| formula | symmetry | functional | remark | energy of mixing from Hf2Si2PI and Hf2Si2PCl in the P4mm structure [meV/atom] |
|---|---|---|---|---|
| Hf4Si4P2ICl | I4mm | MS2 | doubtful: it includes the strain energy of another functional's geometry | 23.08 |